DFT results

r²SCAN gives VAs in P63/mmc a formation energy per atom of -0.66 eV atom⁻¹.
r2SCAN+rVV10 predicts that orthorhombic Cs2HgSnS4 in Fddd, #70 has a V/N of 33.3 Å³/atom.
r2SCAN+rVV10 predicts that PbCO3 in R3m has a density ρ of 6.95 g/cc, an energy above the convex hull of competing phases of 11 meV atom⁻¹ and a cohesive energy of the solid of 5.39 eV atom⁻¹. Experiment gives PbCO3 (Pnma) a cohesive energy of 2358.3 kJ/mol, or 4.8884 eV per atom (298 K). Experiment gives PbCO3 (cerussite, Pnma) a density of 6.6 g/cm³ (average for mineral).
GGA-PBE gives rhombohedral Li2InIO6 in R3, #146 a density ρ of 4.82 g/cc and a cohesive energy of the solid of 3.73 eV atom⁻¹.
G0W0@r2SCAN, before the exciton gives monoclinic SnHPO4 in P21/c, #14 a one-shot GW bandgap before subtracting the exciton binding energy of 5.71 eV.
r2SCAN+rVV10 predicts that tetragonal GeReF8 in P4/mmm, #123 has a calculated electronic band gap of 1.39 eV.
r2SCAN+rVV10 gives orthorhombic Ti2ClF5 in Amm2, #38 a current spin polarization P (maximized over direction) of 0.0 %, a max. AM spin splitting of 0.00 eV, a mean altermagnetic band splitting of 0.000 eV and an E(lowest non-altermagnetic order) − E(lowest altermagnetic order) of -4.3 meV per magnetic atom.
r2SCAN fit to orders predicts that monoclinic Ag2Fe2SeS3 in P21, #4 (transition: Néel) has a Curie-Weiss temperature from energy mapping of -2285 K, a width of the magnon spectrum from mapping the energies of magnetic orders onto a spin model of 192 meV and a magnon velocity from energy mapping of 63.3 km s⁻¹.
r2SCANh gives NaMnAs in P4/nmm a net magnetic moment μ of 0.00 μB/atom.
r²SCAN gives rhombohedral Lu5Se4 in R-3m, #166 a formation energy per atom of -1.55 eV atom⁻¹.
GGA-PBE gives LaCo4Ni in P-6m2 a V/N of 14.5 Å³/atom.
r²SCAN gives monoclinic La2Zr3SnSi3 in P21, #4 a V/N of 23.0 Å³/atom.
r²SCAN predicts that spinel CuV2S4 has a net magnetic moment μ of 0.43 μB/atom.
HSE predicts that tetragonal RbAuI2 in I4/mcm, #140 has a calculated minimum direct band gap of 4.12 eV.
GGA-PBE gives AgBa2ReO6 in Fm-3m a formation energy per atom of -1.97 eV atom⁻¹.
r²SCAN gives orthorhombic Sc2Ru5B4 in Pbam, #55 a V/N of 11.5 Å³/atom.
r²SCAN predicts that trigonal UTa2C3 in P-3m1, #164 has a V/N of 12.2 Å³/atom.
r²SCAN gives rhombohedral Ag3AsI6 in R3, #146 a formation energy per atom of -0.24 eV atom⁻¹.
r²SCAN gives tetragonal Li4Ta2O7 in I4/mmm, #139 a density ρ of 5.82 g/cc and a cohesive energy of the solid of 5.97 eV atom⁻¹.
r²SCAN predicts that tetragonal CoNiH2 in P4/mmm, #123 has a formation energy per atom of 0.07 eV atom⁻¹.
r²SCAN gives CrRh2Te4 in C2/m a V/N of 23.4 Å³/atom.
a fit to the RPA's screening (on r2SCAN's bands) predicts that tetragonal RaCd2P2 in I4/mmm, #139 has a range-separation parameter of 1.26 Å⁻¹.
r²SCAN predicts that orthorhombic VMnGe in Pmmn, #59 has a formation energy per atom of -0.25 eV atom⁻¹.
r2SCAN+rVV10 gives SbSe in P-3m1 a formation energy per atom of -0.22 eV atom⁻¹.